Compound; Case; Theory; Remark; Result
bilayer of H-MoSeTe (Se-Mo-Te from the bottom) midway between AbA BcB and AbA CaC stacking; sites labeled bottom to top, uppercase for anions and lowercase for cations; optB86b-vdW; not checked against measurements; potential step (top vacuum minus bottom vacuum) 1281.2 mV
monolayer ZrSSe on monolayer SnSe2, Se-Zr-S from the bottom, in AbC CbA stacking; stacking listed bottom to top, anions in uppercase, layers strained to a common in-plane lattice constant; HSE06-D3(BJ) on r2SCAN+rVV10 geometries; not checked against measurements; potential step (top vacuum minus bottom vacuum) 18.2 mV
parallel bilayer of H-WTe2 on PtS2 in AbC CaC stacking; stacking listed bottom to top, anions in uppercase, layers strained to a common in-plane lattice constant; HSE06-D3(BJ) on r2SCAN+rVV10 geometries; not checked against measurements; potential step (top vacuum minus bottom vacuum) 65.3 mV
BP on MoSSe (Se-Mo-S from the bottom) in AbA Ca stacking; stacking listed bottom to top, anions in uppercase, layers strained to a common in-plane lattice constant; optB86b-vdW; not checked against measurements; "potential step (top vacuum minus bottom vacuum) -525.6 mV; rigid-layer breathing mode frequency 52.6 1/cm"
a parallel bilayer of MgBr2 on SnSe2 in AbC BcA stacking; sites lettered from the bottom, anions in capitals, strained to a common lattice; rev-vdW-DF2; not checked against measurements; "potential step (top vacuum minus bottom vacuum) 124.9 mV; frequency of the shearing vibration between rigid layers 13.2 1/cm; rigid-layer breathing mode frequency 28.3 1/cm"
ZrSSe (S-Zr-Se from the bottom) on PtSe2 bilayer with the PtSe2 layer on AbC and the ZrSSe layer on BcA sites; stacking listed bottom to top, anions in uppercase, layers strained to a common in-plane lattice constant; optB86b-vdW; not checked against measurements; "potential step (top vacuum minus bottom vacuum) -115.1 mV; frequency of the shearing vibration between rigid layers 12.8 1/cm; rigid-layer breathing mode frequency 29.6 1/cm"
WSe2 multilayer of 6 layers in the AbA BcB CaC BcB CaC BcB stacking order; sites labeled bottom to top, uppercase for anions and lowercase for cations; HSE06-D3(BJ) on r2SCAN+rVV10 geometries; not checked against measurements; "potential step (top vacuum minus bottom vacuum) -46.3 mV; P_2D (out of plane, positive upward) -0.410 pC/m"
an antiparallel bilayer of CdI2-type ZnBr2 on PtSe2 in AbC CbA stacking; sites lettered from the bottom, anions in capitals, strained to a common lattice; rev-vdW-DF2; not checked against measurements; potential step (top vacuum minus bottom vacuum) 106.7 mV
parallel heterobilayer of CdCl2 on ZrSe2 with AbC AbC stacking; stacking listed bottom to top, anions in uppercase, layers strained to a common in-plane lattice constant; HSE06-D3(BJ) on r2SCAN+rVV10 geometries; not checked against measurements; potential step (top vacuum minus bottom vacuum) 54.0 mV
antiparallel bilayer of Sb2Te3 in AbCaB CbAcB stacking; sites labeled bottom to top, uppercase for anions and lowercase for cations; optB86b-vdW; not checked against measurements; "potential step (top vacuum minus bottom vacuum) 56.0 mV; frequency of the shearing vibration between rigid layers 13.4 1/cm; rigid-layer breathing mode frequency 21.6 1/cm; atom-averaged electrostatic potential of the upper layer minus that of the lower layer 53.8 mV"
a bilayer of PtSSe (Se-Pt-S from the bottom) on HfS2 in AbC CbA stacking; sites lettered from the bottom, anions in capitals, strained to a common lattice; optB86b-vdW; not checked against measurements; potential step (top vacuum minus bottom vacuum) -549.2 mV
bilayer of GaSe-type Ga2SeTe (Se-Ga-Ga-Te from the bottom) in AbbA CbbC stacking; sites labeled bottom to top, uppercase for anions and lowercase for cations; rev-vdW-DF2; not checked against measurements; "potential step (top vacuum minus bottom vacuum) 644.9 mV; frequency of the shearing vibration between rigid layers 13.9 1/cm; rigid-layer breathing mode frequency 22.1 1/cm"
bilayer of GaSe-type Ga2SSe (Se-Ga-Ga-S from the bottom) on PtSe2 in AbC CbbC stacking; stacking listed bottom to top, anions in uppercase, layers strained to a common in-plane lattice constant; HSE06-D3(BJ) on r2SCAN+rVV10 geometries; "not checked against measurements; rough at this method's coarser settings"; potential step (top vacuum minus bottom vacuum) -165.6 mV
bilayer of H-MoSTe (S-Mo-Te from the bottom) midway between AbA BaB and AbA CbC stacking; sites labeled bottom to top, uppercase for anions and lowercase for cations; HSE06-D3(BJ) on r2SCAN+rVV10 geometries; "not checked against measurements; rough, as the gap is nearly or fully closed"; potential step (top vacuum minus bottom vacuum) 2980.6 mV
bilayer of α-In2Se3-type In2Te3 (fourfold side down) in AbBcA CbBaC stacking; sites labeled bottom to top, uppercase for anions and lowercase for cations; rev-vdW-DF2; "not checked against measurements; rough, as the gap is nearly or fully closed; a layer's own planes slip at some shifts, so it may keep its form only by symmetry"; "potential step (top vacuum minus bottom vacuum) -1393.0 mV; frequency of the shearing vibration between rigid layers 12.0 1/cm; rigid-layer breathing mode frequency 18.7 1/cm"
bilayer of GaSe-type GaInSe2 (Se-Ga-In-Se from the bottom) midway between AbbA BccB and AbbA CaaC stacking; sites labeled bottom to top, uppercase for anions and lowercase for cations; HSE06-D3(BJ) on r2SCAN+rVV10 geometries; not checked against measurements; potential step (top vacuum minus bottom vacuum) -489.4 mV
parallel bilayer of GaSe-type AlSe on HfSe2 in AbC AbbA stacking; stacking listed bottom to top, anions in uppercase, layers strained to a common in-plane lattice constant; HSE06-D3(BJ) on r2SCAN+rVV10 geometries; not checked against measurements; potential step (top vacuum minus bottom vacuum) 53.9 mV
a 6-layer stack of BN in Ab Bc Ca Bc Ca Bc stacking; sites lettered from the bottom, anions in capitals; HSE06-D3(BJ) on r2SCAN+rVV10 geometries; not checked against measurements; "potential step (top vacuum minus bottom vacuum) 117.0 mV; P_2D (out of plane, positive upward) 1.036 pC/m"
bilayer of GaSe-type GaInS2 (S-In-Ga-S from the bottom) on PtSe2 in AbC BccB stacking; stacking listed bottom to top, anions in uppercase, layers strained to a common in-plane lattice constant; rev-vdW-DF2; not checked against measurements; "potential step (top vacuum minus bottom vacuum) 337.2 mV; frequency of the shearing vibration between rigid layers 13.3 1/cm; rigid-layer breathing mode frequency 27.3 1/cm"
bilayer of HfSSe (S-Hf-Se from the bottom) on GaSe midway between AbbA BaC and AbbA CbA stacking; stacking listed bottom to top, anions in uppercase, layers strained to a common in-plane lattice constant; HSE06-D3(BJ) on r2SCAN+rVV10 geometries; not checked against measurements; potential step (top vacuum minus bottom vacuum) -63.7 mV
two-layer SnSSe on SnSe2 heterostructure in the AbC AcB stacking, with S-Sn-Se sequence from the bottom in the top layer; stacking listed bottom to top, anions in uppercase, layers strained to a common in-plane lattice constant; optB86b-vdW; not checked against measurements; "potential step (top vacuum minus bottom vacuum) 237.4 mV; frequency of the shearing vibration between rigid layers 17.7 1/cm; rigid-layer breathing mode frequency 28.6 1/cm"